r2SCAN predicts that TlY4S3 (space group P63/mmc) has a volume of 23 Å³ per atom. r²SCAN+U predicts that Sr2CeTaO6 (space group C2/m) has a volume of 15 Å³ per atom. r2SCAN predicts that Sr3Rh2O7 (space group I4/mmm) has a volume of 13 Å³ per atom. r²SCAN+rVV10 predicts that AgZn2GaS4 (space group I-4) has a volume of 20 Å³ per atom.